Crystal & Symmetry & Method & Result \\
\hline
Cs₂NiVSe₄ & C2/c & r2SCAN+rVV10 & electron effective mass along the b axis 5.7 m₀; electron effective mass along a 31 m₀ \\
Ga3Sn5F19 & I4cm & r2SCAN meta-GGA & me* in the ab plane 2.0 m₀; electron effective mass along c 1.4 m₀ \\
CsCuCl₆ & P1̄ & r2SCAN+rVV10 & electron effective mass along the b axis 2.1 m₀; electron effective mass at 7° from [101̄] 18 m₀ \\
La₅O₄(SeO₃)₂Br₃ & C2/m & r2SCAN meta-GGA & electron effective mass along the b axis 1.3 m₀; electron effective mass me* at 6° from the (001) normal 3.5 m₀; electron m* at 6° relative to the a axis 5.6 m₀ \\
C₁₈H₁₈N₄O₄ & P1̄ & r2SCAN+rVV10 & electron effective mass at 31° from [11̄1] 5.0 m₀; me* at 7° from b 8.8 m₀; electron effective mass at 8° from [101̄] 11 m₀ \\
NaAlH3BP2O10 & C2/c & r2SCAN meta-GGA & electron m* at 8° relative to the a axis 0.49 m₀; electron effective mass along the b axis 0.51 m₀; electron effective mass me* at 8° from the (001) normal 0.53 m₀ \\
Al2Sn2Se5 & C2/m & r2SCAN+rVV10 & electron m* at 9° relative to the a axis 0.31 m₀; electron effective mass along the b axis 0.36 m₀; electron effective mass me* at 9° from the (001) normal 0.77 m₀ \\
Sr(OH)I & C2/m & r2SCAN meta-GGA & electron effective mass at 11° from [101̄] 0.35 m₀; electron effective mass perpendicular to that direction 0.33 m₀ \\
SmYO2(O2) & Cm & r2SCAN meta-GGA & me* along [101̄] 0.64 m₀; electron effective mass along the b axis 1.7 m₀; me* along [101] 9.7 m₀ \\
La2O2Se & P-3m1 & r2SCAN meta-GGA & me* in the ab plane 0.98 m₀; electron effective mass along c 1.1 m₀ \\
CaPbAc2O6 & P21/c & r2SCAN meta-GGA & electron effective mass along the b axis 0.52 m₀; electron mass in a direction 14° away from the perpendicular to the b–c plane 0.63 m₀; conduction-band effective mass at 14° from the c axis 0.66 m₀ \\
CsK₂Ag₃Sb₂ & R3̄m & r2SCAN+rVV10 & me* in the ab plane 0.22 m₀; electron effective mass along c 0.66 m₀ \\
C₆H₆Br₂ & P3₂21 & r2SCAN+rVV10 & electron effective mass along c 0.82 m₀ \\
Rb₃Pm₂AcTe₆ & C2/m & r2SCAN+rVV10 & electron effective mass along the b axis 0.44 m₀; electron m* at 5° relative to the a axis 0.46 m₀; electron effective mass me* at 5° from the (001) normal 0.71 m₀ \\
TiNbO₄ & I4₁md & r2SCAN+U & me* in the ab plane 1.4 m₀; electron effective mass along c 3.4 m₀ \\
Cs₃RbAg₂As₂ & Pm & r2SCAN+rVV10 & electron effective mass along the b axis 0.32 m₀; electron mass in a direction 15° away from the perpendicular to the b–c plane 0.48 m₀; conduction-band effective mass at 15° from the c axis 0.53 m₀ \\